Simulation summary

r2SCAN + spin-orbit coupling run on MgPSeS2 (C2/m), electrons finished: maximum S²σ/τ at room temperature = 12 ×10¹⁰ W/(m K² s), maximum S²σ/τ at 600 K = 32 ×10¹⁰ W/(m K² s), maximum S²σ/τ at 900 K = 53 ×10¹⁰ W/(m K² s)